According to BEEF-vdW, BaSrLa2Pt8 (space group Immm, #71) has an energy of formation of -0.92 eV/atom.